SiC (silicon carbide) (F-43m), He interstitial at the C-core Lomer dislocation, Burgers vector 1/2⟨110⟩, line along ⟨110⟩, glide plane (001), core structure: 5/7 ring, one defect per 12.3 Å of line | r2SCAN meta-GGA (remark: the crystal between the cell's cores is strongly sheared) | shortest interatomic distance to He at the core in charge state 0 2.19 angstrom | Loewdin partial charge of the helium atom at the dislocation core, for overall defect charge 0 0.05 e | distance of the lowest-energy site from the dislocation core centre, charge state 0 0.8 angstrom | excess Voronoi volume, in the undecorated dislocation core, of the lowest-energy site for defect charge 0 1.1 %